Simulation summary

Within r²SCAN+rVV10, InGa2Se4 (Cc) (temperature: 300) is found to have a largest eigenvalue of κ_lat (r2SCAN, phonon BTE, T = 300 K) of 0.54 W/(m K), a directionally averaged lattice thermal conductivity κ_l at 300 K for a monoisotopic composition (Peierls–Boltzmann equation, r2SCAN) of 0.48 W/(m K), a four-phonon scattering rate of heat-carrying phonons normalized to their total rate at 300 K (Boltzmann equation, r2SCAN functional) of 30.3 %, a mean free path above which phonons carry half of the heat at 300 K (Boltzmann transport, r²SCAN) of 10.6 nm, a κ_L along a at 300 K (BTE, r2SCAN) of 0.47 W/(m K) and a lattice contribution to the thermal conductivity along b at 300 K (Boltzmann transport, r2SCAN meta-GGA) of 0.54 W/(m K). Ba5Pd4S (P-4m2) was studied in r²SCAN, where its ρ_calc equals 6.00 g/cm3, its formation energy with respect to competing phases equals 38 meV atom⁻¹, its E_coh per atom equals 3.87 eV atom⁻¹ and its DOS at the Fermi level equals 0.19 per eV per atom.